DFT results

harmonic transition-state theory on RPBE//rev-vdW-DF2 run on the reaction cod* → cyclo[CCH2CH2CHCHCH2CH2CH]* + H* on Al-terminated θ-CuAl2(001), cod: 1,5-cyclooctadiene finished: 200 °C forward rate constant, log10(k/s⁻¹) = -4.7, 300 °C forward rate constant, log10(k/s⁻¹) = -1.8, 400 °C forward rate constant, log10(k/s⁻¹) = 0.3, base-10 logarithm of the per-site reverse rate constant in s⁻¹ at 300 °C and unit coverages = 1.0, log10 γ at 300 °C, γ = reaction probability per gas-surface collision = -17.3
rev-vdW-DF2 run on MoBr4 (C2/m) (remark: not checked against measurements; open d shells are described poorly without a U) finished: harmonic-phonon reaction enthalpy for formation from solid Mo and Br₂ gas (298 K, 1 bar) = -0.762 eV atom⁻¹
LAK on r2SCAN geometries run on amorphous-phase InGaZnO₄, Zn atom (neighbours O at 1.90, 1.94, 2.10 and 2.17 Å; nearest metal Zn at 2.65 Å; 2.21 Å from the defect) at an O vacancy (charge +1; the missing O was bonded to 1 In, 1 Ga and 2 Zn; nearest metals Ga at 1.9 Å, Zn at 2.2 Å, Zn at 2.3 Å, In at 2.5 Å and Zn at 3.3 Å) (remark: a learned potential made the glass; it may ionize in a larger cell; this form is never the stable one in HSE06) finished: s contribution to the local spin moment in the PAW sphere = 0.002 electrons, α minus β p-electron population in the atom's PAW sphere = 0.003 electrons, d contribution to the atomic spin moment inside the PAW sphere = 0.011 electrons
rev-vdW-DF2 run on reaction Rh(CH2CHCH2)3(g) + 6 chd(g) → Rh(s) + 6 C6H6(g) + 3 CH3CHCH2(g) + 9/2 H2(g), chd: 1,3-cyclohexadiene (remark: this method missed its lab check, putting depositions too far uphill) finished: electronic energy change of the reaction, ΔE = -3.08 eV, reaction Gibbs energy at 200 °C with all gaseous species at partial pressures of 1 bar = -8.13 eV, reaction Gibbs energy at 300 °C with all gaseous species at partial pressures of 1 bar = -8.98 eV, reaction Gibbs energy at 400 °C with all gaseous species at partial pressures of 1 bar = -9.85 eV
PBE0-D3(BJ)//ωB97X-D3(BJ) run on gas-phase dissociative electron attachment e⁻ + Ni(OH)(Me-amd) → Ni(Me-amd) + OH⁻, Me-amd: N,N'-dimethylacetamidinato (remark: not checked against measurements) finished: thermochemical threshold Eth(0 K) = 2.30 eV
transition-state theory on PBE0-D3(BJ) with Lindemann falloff run on the gas-phase reaction AlH(CH3)Br → Al(CH3) + HBr (remark: the same calculation in ωB97M-V missed its lab check on main-group rates; the saddle lies below the separated products) finished: log₁₀ of the unimolecular rate constant k_uni (s⁻¹) at 300 °C in 100 Pa of N₂ = -10.7
RPBE//rev-vdW-DF2 run on the reaction SiH2F* → SiH2* + F* on Si-terminated C54-TiSi2(111) (remark: not checked against measurements) finished: ΔEr (each adsorbed species calculated separately) = -0.06 eV
rev-vdW-DF2 run on CH₂CH on a tetragonal MoSi₂(110) surface terminated by both Mo and Si atoms finished: net charge of the adsorbed species by Bader analysis = -1.03 e, work function change upon adsorption at one adsorbate per 1.25 nm² = -0.08 eV, harmonic ν_max of the adsorbate = 3048 1/cm